* the gas-phase dissociation Sn(OtBu)3⁺ → Sn(OtBu)2 + OtBu⁺ (rearranged): ωB97M-V//ωB97X-D3(BJ) (remark: not checked against measurements) dissociation energy at 0 K 0.43 eV